Calculated properties

1. Ca2PtB in R3m: rSCAN average DOS within approximately ±0.2 eV of the Fermi level 0.774 states/eV per atom